When AuCu2GaS4 [I-42m] is calculated with AM05 (remark: doubtful: it includes the strain energy of another functional's geometry), the ΔEf is -0.26 eV per atom. We ran r²SCAN on Pb2TiSnO6 [No. 225] and found that its ΔEf is -2.08 eV per atom.